DFT results

Crystal, Space group, Case, Method, Remark, Result
Mg4ZnCd3Te8, C2, -, DFT (r2SCAN), -, volume 33.6 Å³/atom
Sr2Au3, Cmcm, -, DFT (r2SCAN), -, volume 27.4 Å³/atom
MgHg3Te4, Pmn21, "neutral Te-on-Hg antisite (site 2 of 2), 32-atom cell", DFT-PBEsol, -, calculated widest gap in the density of states around E_F 0.212 eV; calculated electronic gap between occupied and empty levels 0.212 eV
Ba8RhAu4, R-3m, "Pt at the Au position (PtAu) (site 1 of 2), 1 out of 8", DFT (r2SCAN), -, DOS near E_F (about ±0.4 eV) 0.708 states/eV per atom
Zr3Pd4, R-3, -, PBEsol+DMFT, -, highest long-lived on-site d-electron moment in the paramagnetic (PM) phase 0.019 μB; largest instantaneous d-shell magnetic moment 0.812 μB
BaMgGa3, I-4m2, "(100) surface, 13.5 Å film", DFT (r2SCAN), -, DOS near E_F (about ±0.2 eV) 0.418 states/eV per atom
ScGeTe, P4/nmm, "(100) surface, 13.4 Å film", hybrid DFT (HSE06), -, E_vac − E_F 4.57 eV
PdCuAl2, P4/mmm, "neutral Cu on the Al site (CuAl), cell size N_atoms = 32", DFT-PBEsol, -, DOS near E_F (about ±0.4 eV) 0.228 states/eV per atom
Fe2Te3Se, Pm, "neutral Se on the Te site (SeTe) (site 2 of 3), 24-atom simulation cell, with respect to the elemental phases", AM05, doubtful: it includes the strain energy of another functional's geometry, energy of formation 0.03 eV
iron(III) fluoride (FeF3), I4_1/amd, "Mn at the Fe position (MnFe), 1 out of 8", DFT (LDA), doubtful: it includes the strain energy of another functional's geometry, substitution energy E_sub -1.08 eV
Cu2Bi2O2SSe, P4mm, "atomically thin sheet, layer count 2", r2SCAN+D3(BJ), doubtful, E_vac − E_F 6.25 eV
SrTl, -, "slab cut parallel to the (110) plane, ≈8 Å thick, Sr → Mg substitution at the outermost Sr sites", DFT (r2SCAN), -, E_vac − E_F 3.71 eV
HfNb5C4, C2/m, "(100) facet, slab thickness = 6.6 Å", HSEsol, -, E_vac − E_F 4.20 eV
In5AlN5As, P1, "neutral interstitial O atom (O_{i}), cell size N_atoms = 24", HSEsol+SOC, -, DOS near E_F (about ±0.4 eV) 0.047 states/eV per atom
Ba3ScIr2O9, P-3m1, "Y at the Ba position (YBa) (site 1 of 2), 1 out of 6", HSE03, doubtful, total magnetic moment per cell 3 μB; maximum spin magnetic moment on a single atom 1.006 μB
Ag2ZnSiO4, Pc, "Cd at the Zn position (CdZn), 1 out of 4", hybrid DFT (HSE06), -, calculated widest gap in the density of states around E_F 2.083 eV; calculated electronic gap between occupied and empty levels 2.083 eV
Sn2Ge3, C2/c, "In substituting for Sn (next to 4 Ge), 1 in 12", DFT (r2SCAN), -, unit cell dimension a 6.014 Å; lattice parameter b 30.51 Å; c-axis lattice parameter 4.239 Å; average distance from the dopant site to its 4 nearest neighbors 2.623 Å; ΔV_atom/V_atom -0.106 %
InAl3N2As2, P3m1, "(11-20) facet, slab thickness = 9.1 Å", DFT-PBEsol, -, γ_surf 0.35 J/m²
Zr4WZn3, P4/mmm, "(110) facet, slab thickness = 4.7 Å", MACE-MPA-0 (machine-learned potential), -, γ_surf 1.61 J/m²
ferroelectric cesium dihydrogen arsenate, -, -, DFT (r2SCAN), -, heat of formation -1.49 eV per atom
Ba2SiSe4, P21/m, "Sn substituting for Si, 1 in 4", hybrid DFT (HSE06), -, calculated widest gap in the density of states around E_F 2.856 eV; calculated electronic gap between occupied and empty levels 2.856 eV
Ti2Pd3Ag, P4mm, -, rSCAN, -, DOS near E_F (about ±0.4 eV) 0.504 states/eV per atom
WSTe, Pmma, -, PET-OMAD-S+D3(BJ) (machine-learned potential), -, volume 19.8 Å³/atom
Sc2CdSe4, I4_1/amd, "Mn at the Sc position (MnSc), 1 out of 8", Hartree-Fock, doubtful: the cell isn't fully relaxed, total magnetic moment per cell 4 μB; maximum spin magnetic moment on a single atom 4.863 μB